First-principles data

SrCaTiSnO6 in Pmmm by WC (remark: doubtful: it includes the strain energy of another functional's geometry) → energy of mixing from Sr2TiSnO6 and Ca2TiSnO6 in the P4/mmm structure 0.884 meV/atom